Pd at the Σ5 (001) twist grain boundary in fcc Rh, one solute atom per 0.72 nm²
functional: r²SCAN
remark: not checked against measurements
free-surface segregation energy, ΔE_seg^FS, relative to substitutional solute in bulk Rh, for the lowest-energy site on either fracture surface (negative = segregation favored): -0.64 eV